When YSc3In2P3N3 [C2/m] is calculated with DFT (LDA) (remark: doubtful: it includes the strain energy of another functional's geometry), the energy of mixing from YSc3In2N6 and YSc3In2P6 in the C2/m structure is 241.6 meV/atom.